Simulation summary

Calculations on a neutral O interstitial in Rb2As3 (Fmmm) (30-atom cell, Rb-rich) with LDA (remark: doubtful: it includes the strain energy of another functional's geometry) yield a formation energy E_f of -2.47 eV.
With MACE-MPA-0 (machine-learned potential), we obtain for neutral manganese on the platinum site (next to 1 Mn and 11 Pt) in MnPt8 (I4/mmm, #139) (27-atom supercell, Pt-rich conditions) a formation energy E_f of 0.64 eV.
Calculations on a neutral native zinc interstitial in Cd5ZnS5Te (P3m1, #156) (36-atom supercell, referenced to the pure elements) with r²SCAN+D4 yield a formation energy E_f of 1.70 eV.
Calculations on neutral nickel on the hafnium site in HfNi4Al3 (R-3m, #166) (32-atom supercell, referenced to the pure elements) with optB88-vdW (remark: doubtful: it includes the strain energy of another functional's geometry) yield a formation energy E_f of 0.77 eV.
With GGA-PBEsol, we obtain for a neutral native lanthanum interstitial in La6IrP2Se3 (P-1, #2) (36-atom supercell, referenced to the pure elements) a formation energy E_f of 2.96 eV.
Calculations on a neutral iodine vacancy in K2TeI4 (I4/mmm, #139) (28-atom supercell, referenced to the pure elements) with PBEsol+D3 yield a formation energy E_f of 2.55 eV.
With vdW-DF2, we obtain for neutral silicon on the platinum site in Nb2PtSi2 (P4/mbm, #127) (30-atom supercell, referenced to the pure elements) (remark: doubtful: it includes the strain energy of another functional's geometry) a formation energy E_f of 2.47 eV.
Calculations on a neutral lithium interstitial defect in BaLaAuTe3 (P21/m, #11) (24-atom supercell, referenced to the pure elements) with GGA-PBEsol (remark: doubtful) yield a formation energy E_f of -0.81 eV.
With HSE, we obtain for neutral antimony on the arsenic site (site 2 of 6) in Ga3AlAs3Sb (R3m, #160) (48-atom supercell, referenced to the pure elements) (remark: doubtful: it includes the strain energy of another functional's geometry) a formation energy E_f of 0.54 eV.
Calculations on neutral nickel on the manganese site (next to 6 Fe, 3 Mn, 1 Ni and 2 Pt) in Mn2Fe3PtNi2 (Pm, #6) (32-atom supercell, referenced to the pure elements) with GGA-PBEsol (remark: doubtful: the cells may be in different spin or electronic states, so their differences needn't come from the stated change) yield a formation energy E_f of 0.01 eV.
With vdW-DF2, we obtain for a neutral cadmium vacancy (site 1 of 3) in Cd3Zn2S4Te (Imm2, #44) (30-atom supercell, referenced to the pure elements) (remark: doubtful: it includes the strain energy of another functional's geometry) a formation energy E_f of 1.28 eV.
With MS-PBEl, we obtain for a neutral carbon vacancy (next to 3 Nb and 3 Ta) in Ta5Nb3C4 (Cm, #8) (36-atom supercell, referenced to the pure elements) (remark: doubtful: it includes the strain energy of another functional's geometry) a formation energy E_f of 2.97 eV.
Calculations on a neutral selenium vacancy (site 3 of 7) in TiPt3SSe7 (Cm, #8) (24-atom supercell, referenced to the pure elements) with SCAN+rVV10 (remark: doubtful: it includes the strain energy of another functional's geometry) yield a formation energy E_f of 2.14 eV.
Calculations on neutral copper on the iridium site (site 1 of 2) in Zr2CrIr2CuAl2 (P-4m2, #115) (32-atom supercell, referenced to the pure elements) with PET-OMat-S (machine-learned potential) yield a formation energy E_f of 1.98 eV.
Calculations on a neutral carbon vacancy (site 2 of 2) in Nb8RuAl3C4 (Imm2, #44) (32-atom supercell, referenced to the pure elements) with GGA-PBEsol yield a formation energy E_f of 2.71 eV.
With PET-OMat-S (machine-learned potential), we obtain for a neutral platinum vacancy (next to 3 Al and 6 U) in UPtAl (P-62m, #189) (27-atom supercell, referenced to the pure elements) a formation energy E_f of 3.04 eV.
Calculations on neutral arsenic on the antimony site in LaYAsSb (R3m, #160) (28-atom supercell, referenced to the pure elements) with HSE (remark: doubtful: it includes the strain energy of another functional's geometry) yield a formation energy E_f of -0.56 eV.
Calculations on a neutral native nickel interstitial in MnNi5P (P4/mmm, #123) (28-atom supercell, referenced to the pure elements) with GGA-PBEsol yield a formation energy E_f of 0.87 eV.
Calculations on a neutral sulfur vacancy (site 4 of 4) in HfZrNb2S8 (C2/m, #12) (24-atom supercell, referenced to the pure elements) with rVV10 yield a formation energy E_f of 3.77 eV.
Calculations on neutral zinc on the copper site (13-fold site) in TaCu3Zn2 (P4/mmm, #123) (24-atom supercell, referenced to the pure elements) with r²SCAN+SOC (remark: doubtful) yield a formation energy E_f of -0.03 eV.
Calculations on a neutral oxygen vacancy (site 2 of 4) in LaScGe2O7 (C2, #5) (33-atom supercell, referenced to the pure elements) with HSE yield a formation energy E_f of 3.83 eV.
With HSE, we obtain for a neutral Ga interstitial in In2Ga4N5As (P3) (36-atom cell, from the pure elements) (remark: doubtful: it includes the strain energy of another functional's geometry) a formation energy E_f of 6.14 eV.
With HSE, we obtain for a neutral S interstitial in CdZn7S7Se (Pm) (32-atom cell, from the pure elements) (remark: doubtful: it includes the strain energy of another functional's geometry) a formation energy E_f of 2.23 eV.
With r²SCAN+SOC, we obtain for a neutral germanium vacancy (4-fold site) in MgLa2Ni4Ge3 (P-4m2, #115) (30-atom supercell, referenced to the pure elements) (remark: doubtful: it includes the strain energy of another functional's geometry) a formation energy E_f of 3.30 eV.
With GGA-PBEsol, we obtain for neutral hafnium on the nickel site (7-fold site) in HfNiSi (R-3m, #166) (36-atom supercell, referenced to the pure elements) a formation energy E_f of 5.26 eV.
Calculations on a neutral native strontium interstitial in SrCu12 (C2/m, #12) (26-atom supercell, Cu-rich conditions) with GGA-PBEsol (remark: doubtful) yield a formation energy E_f of 4.01 eV.
With PET-OMAD-S (machine-learned potential), we obtain for a neutral native gold interstitial in Hf4AuZn3 (Pmm2, #25) (32-atom supercell, referenced to the pure elements) (remark: doubtful: a label or description may not fit the structure that was computed) a formation energy E_f of 0.83 eV.
With r²SCAN, we obtain for neutral indium on the iridium site in Mg3Ir2RhIn3 (P-62m, #189) (27-atom supercell, referenced to the pure elements) (remark: doubtful) a formation energy E_f of 0.72 eV.
Calculations on a neutral iron vacancy (4-fold site) in Fe6SiGe2 (P31m, #157) (27-atom supercell, referenced to the pure elements) with r²SCAN yield a formation energy E_f of 0.74 eV.
With GGA-PBEsol, we obtain for neutral scandium on the zinc site in Sc5Pd4Zn (P4/mmm, #123) (40-atom supercell, referenced to the pure elements) a formation energy E_f of 1.66 eV.
Calculations on a neutral bromine vacancy in Cs2TeCl4Br2 (I4/mmm, #139) (36-atom supercell, referenced to the pure elements) with MACE-MPA-0+D3(BJ) (machine-learned potential) yield a formation energy E_f of 1.83 eV.
With mBEEF, we obtain for a neutral arsenic vacancy in Pd4Cu3As (I4/mmm, #139) (32-atom supercell, referenced to the pure elements) (remark: doubtful: it includes the strain energy of another functional's geometry) a formation energy E_f of 1.53 eV.